Calculated properties

## Sr₂Sn₂Bi intermetallic [Cmmm]
DFT (PBEsol) results
enthalpy of formation: -0.65 eV atom⁻¹